We ran hybrid DFT (HSE06) on amorphous Si56Mg25Al10La9 oxide (remark: a learned potential made the glass) and found that its theoretical Eg including tail states is 5.458 eV. When amorphous Ta0.54Si0.3Al0.08La0.08O2.19 is calculated with DFT (r2SCAN) (remark: a learned potential made the glass), the DC dielectric constant is 11.806. When amorphous Sb30Se32Te38 is calculated with r²SCAN+rVV10 (remark: a learned potential made the glass), the harmonic vibrational heat capacity per unit mass at 100 K is 0.184 J/g·K, the harmonic vibrational heat capacity per unit mass at 150 K is 0.204 J/g·K, the harmonic vibrational heat capacity per unit mass at 200 K is 0.213 J/g·K, the harmonic vibrational heat capacity per unit mass at 250 K is 0.218 J/g·K, the harmonic vibrational heat capacity per unit mass at 300 K is 0.220 J/g·K and the harmonic vibrational heat capacity per unit mass at 400 K is 0.223 J/g·K. We ran hybrid DFT (HSE06) on Pt replacing Si in amorphous Hf0.1818Si0.1818N0.1818O0.4545 (site average) (remark: this method failed its lab check in oxides; a learned potential made the glass) and found that its effective correlation energy U_eff at q = -1 is 0.83 eV and its effective correlation energy U_eff at q = -2 is 0.85 eV.